Simulation summary

Q: What does PET-OMAD-S (machine-learned potential) give for hexagonal intermetallic IrAl5Cu (P-6m2, hexagonal) (+1.5% isotropic strain within the (0001) plane)?
A: The energy relative to the unstrained cell is 2.767 meV/atom and the mean in-plane stress, positive in tension is 1.929 GPa.

Task: estimate the PBE result for SiSn (Imm2).
Answer: elastic Debye temperature 281.5 K